Calculated properties

AlCu2InS2Se2 in C2, no. 5 was studied in DFT-HSE06, where its formation energy equals -0.75 eV per atom.